- unsupported (001) nanosheet comprising 8 cationic layers of orthorhombic Pca21-Hf0.5Zr0.5O2, polar c axis, alternating Hf and Zr planes, relaxed in-plane lattice parameters, as-cut areas used, clean surfaces labeled by the as-cut polarization: r2SCAN+rVV10 (remark: not checked against measurements; the film left that phase as it relaxed, and what it became depends on the search) mean bond length of O bound to 3 cations (at the polarization's positive face) 2.07 Å, mean Bader charge of O bound to 3 cations (at the polarization's positive face) -1.30 e